α-quartz SiO2(0001) with 9.7 F per nm², etch step (*O)2SiF2 + Cl2(g) → (*O)SiClF2 + *OCl (Cl2 breaking the Si-O back bond), 1.44 nm² cell / transition-state theory on r²SCAN+rVV10 (remark: this method missed its lab check on barriers; a lower path may exist) / log10 of the rate of crossing the barrier in s⁻¹ (from the gas at 1 Torr, per free site, 25 °C) -40.4 / log10 of the rate of crossing the barrier in s⁻¹ (from the gas at 1 Torr, per free site, 250 °C) -22.2 / log10 of the rate of crossing the barrier in s⁻¹ (from the gas at 1 Torr, per free site, 600 °C) -12.4 / log10 of the rate constant of crossing the barrier in s⁻¹ (from the adsorbed state, 25 °C) -34.0 / log10 of the rate constant of crossing the barrier in s⁻¹ (from the adsorbed state, 250 °C) -14.6
Ge(111)-F surface, reaction H(g) + F* → HF(g) (abstraction by a radical) at a surface Ge atom, surface cell area 1.25 nm² / transition-state theory on HSE06-D3(BJ)//r²SCAN+rVV10 with a CCSD(T) cluster correction (remark: r2SCAN+rVV10 missed its lab check on barriers) / log10 of the rate of crossing the barrier in s⁻¹ (from the gas at 1 Torr, per free site, 300 °C) 0.9 / log10 of the rate of crossing the barrier in s⁻¹ (from the gas at 1 Torr, per free site, 400 °C) 1.7 / log10 of the rate of crossing the barrier in s⁻¹ (from the gas at 1 Torr, per free site, 500 °C) 2.3